Within DD-PBE0 on HSE06 geometries, In on Hf's site next to Y on Hf's site in monoclinic HfO2 (space group P21/c) (charge -1, spin 1/2, about C1 symmetry, nucleus: Hf with 7 O at 2.03 to 2.24 Å, 2.13 Å from the atom with the most spin) (remark: this charge is never the stable one; the isotropic part lacks core polarization) is found to have a ¹⁷⁷Hf Fermi contact hyperfine interaction of -16.3 MHz and a ¹⁷⁷Hf anisotropic hyperfine parameter b (A∥ = a + 2b) of 0.24 MHz. Within r2SCAN on HSE06 geometries, B on Si's site next to N on O's site in HfSiO4 (space group I41/amd) (charge +3, spin 1/2, about C1 symmetry, nucleus: Hf with 8 O at 2.06 to 2.59 Å, 3.37 Å from the atom with the most spin) (remark: the isotropic part lacks core polarization) is found to have a ¹⁷⁷Hf Fermi contact hyperfine interaction of 12.7 MHz and a ¹⁷⁷Hf anisotropic hyperfine parameter b (A∥ = a + 2b) of 1.78 MHz. Within DD-PBE0 on HSE06 geometries, the (La<sub>Zr</sub> + N<sub>O</sub>) complex in ordered Hf<sub>0.5</sub>Zr<sub>0.5</sub>O<sub>2</sub> (space group Pc) (polar orthorhombic phase, Hf and Zr in alternate (001) planes, charge +1, spin 1/2, on the O site with 2 Hf and 2 Zr at a mean 2.19 Å, about C1 symmetry, nucleus: Hf with 7 O at 1.99 to 2.45 Å and 1 N at 2.14 Å, 2.14 Å from the atom with the most spin) (remark: the isotropic part lacks core polarization) is found to have a ¹⁷⁷Hf Fermi contact hyperfine interaction of -16.7 MHz and a ¹⁷⁷Hf anisotropic hyperfine parameter b (A∥ = a + 2b) of -0.43 MHz. F on O's site next to Hf on Si's site in alpha-quartz SiO2 (space group P3221) (charge 0, spin 1/2, about C1 symmetry, nucleus: Hf with 3 O at 1.91 to 1.92 Å and 1 F at 1.99 Å, part of the defect, 2.94 Å from the atom with the most spin) was studied in r2SCAN on HSE06 geometries (remark: this charge is never the stable one; the isotropic part lacks core polarization), where its ¹⁷⁷Hf Fermi contact hyperfine interaction equals 157 MHz and its ¹⁷⁷Hf anisotropic hyperfine parameter b (A∥ = a + 2b) equals 16.7 MHz. Within PBEsol on HSE06 geometries, the (Hf<sub>Al</sub> + Li<sub>Al</sub>) complex in w-aluminium nitride (charge 0, spin 1/2, about C1 symmetry, nucleus: Hf with 5 N at 1.97 to 2.81 Å, part of the defect, 4.45 Å from the atom with the most spin) (remark: the isotropic part lacks core polarization) is found to have a ¹⁷⁷Hf Fermi contact hyperfine interaction of -0.85 MHz and a ¹⁷⁷Hf anisotropic hyperfine parameter b (A∥ = a + 2b) of 0.79 MHz.